Simulation summary

compound, symmetry, case, theory, remark, result, experiment
CsCl-type RuSi, Pm-3m, "Ga substituting for Si, 1 in 16", r2SCAN meta-GGA, -, substitutional energy 0.13 eV, -
lithium tetraselenophosphate, I4̄2m, -, PBE+D4, doubtful, electron effective mass 1.01 m_0, -
Au3 Cu3 Ni2, P2/m, -, r2SCAN meta-GGA, -, ΔH_mix relative to NiCu₃ (R3̄m) and NiAu₃ (R3̄m) -19.38 meV per atom, -
C2 Ta1 Zr1, P4/mmm, "neutral antisite Ta on the Zr sublattice, 32-atom supercell, referenced to the pure elements", GGA-PBEsol, -, formation energy E_f 0.46 eV, -
HfSiO4, F-43m, "neutral O vacancy, 24-atom cell, from the pure elements", WC, doubtful: it includes the strain energy of another functional's geometry, formation energy E_f 5.96 eV, -
Bi1 O4 Re1, Cmcm, -, DFT-LDA, doubtful, DOS within ~0.4 eV of E_F 0.237 states/eV per atom, -
Fe1 Ga1 Lu1 O4, Cm, -, AM05, -, calculated energy band gap 0.00 eV, -
Cd3 Cu2 O8 Sn3, C2, "neutral antisite Cd on the Sn sublattice (site 1 of 2), 32-atom supercell, referenced to the pure elements", r2SCAN meta-GGA, -, formation energy E_f 1.15 eV, -
dibismuth tritelluride, R3̄m, -, PBE+D3(BJ), -, calculated lowest direct bandgap 0.248 eV, smallest direct gap = 0.18 eV
ordered InSe₀.₇₅S₀.₂₅, Pmn2₁, -, PET-MAD-S 1.6+D3(BJ) (machine-learned potential), -, frequency of the lowest Γ-point optical mode (negative values denote imaginary frequencies) 18.58 cm-1, -
Co1 Si1 Ti1, P31m, "neutral antisite Co on the Si sublattice (next to 6 Co and 3 Ti), 27-atom supercell, referenced to the pure elements", r2SCAN meta-GGA, -, formation energy E_f 2.24 eV, -
ordered Hf₀.₅Ti₀.₅Si₂, Amm2, "neutral Ti vacancy, 30-atom supercell, referenced to the pure elements", GGA-PBE, doubtful: it includes the strain energy of another functional's geometry, formation energy E_f 2.62 eV, -
AlB2P2Sb, P3m1, "(11-20) surface, 3.6 Å film", rSCAN, doubtful: it includes the strain energy of another functional's geometry, specific surface energy 0.64 J/m², -
Bi1 Zn1, Pbca, -, GGA-PBE, -, unit-cell edge length a 6.507 angstrom; b lattice parameter 8.089 angstrom; lattice parameter c 8.457 angstrom; ρ 8.187 g/cm3; average distance from each atom to its closest neighbor 2.741 angstrom; smallest interatomic separation 2.701 angstrom, -
(100)-oriented MnP-type nickel monosilicide surface, Pnma, 10.1-Å-thick slab, DFT-LDA, -, work function Φ 5.02 eV, NiSi (Pnma): work function = 4.82 eV
Ni1 Ru1, R3̄m, -, WC, -, E_form 0.17 eV atom⁻¹, -
Co2 Hf1, Fd3̄m, "neutral H in an interstitial position, supercell size: 24 atoms, chemical potential limit: Hf-rich", PET-OMat-S (machine-learned potential), -, formation energy E_f 0.18 eV, -
(110)-oriented Al1 Co1 Fe1 Ni1 surface, P4mm, 4.1-Å-thick slab, GGA-PBEsol, -, DOS within ~0.2 eV of E_F 0.664 states/eV per atom; spin polarization near E_F -23.77 %; highest spin magnetic moment among all atomic sites 2.760 Bohr magnetons, -
Pb3Sn2S5, C2/m, "(010) surface, 5.8 Å film", PBE0@PBE, -, calculated energy band gap 2.97 eV, -
antifluorite dilithium sulfide, -, "substitutional Cd impurity at the Li site, 1/32 substitution", DFT-LDA, -, cell spin magnetic moment 0.994 Bohr magnetons; highest spin magnetic moment among all atomic sites 0.282 Bohr magnetons, -
(101̄1)-oriented germanium triphosphide surface, R3̄m, 5.1-Å-thick slab, GGA-PBE, "doubtful: the k-mesh, or the interpolation on it, may be too coarse", DOS within ~0.2 eV of E_F 0.225 states/eV per atom, -
ordered Sn₀.₅Ge₀.₅O₂, Pmn2₁, "substitutional Si impurity at the Sn site, 1/4 substitution", GGA-PBEsol, -, unit-cell edge length a 2.994 angstrom; b lattice parameter 9.111 angstrom; lattice parameter c 4.498 angstrom; mean distance between the dopant and its 6 nearest neighbours 1.829 angstrom; ΔV_atom/V_atom -5.231 %, -
ordered Li₂CdSi₀.₅Ge₀.₅O₄, Pm, -, GGA-PBE, -, calculated maximum gap around the Fermi energy 2.760 eV; calculated HOMO-LUMO gap 2.760 eV, -
Mg6 Se1 Te5, P31m, -, GGA-PBEsol, -, bulk elastic modulus 38 GPa, -